Simulation summary

Within r²SCAN+rVV10, EtNH2 adsorbed on amorphous SiO2 with 4.1 OH per nm² (coverage 0.69 per nm², intact) (remark: one small patch, and a learned potential made the glass; the surface is metastable, as it has a lower form) is found to have a shortest H···N hydrogen-bond distance (surface O-H donor) of 1.48 angstrom and a largest change in d(C–N) from the free to the adsorbed molecule of 0.013 angstrom.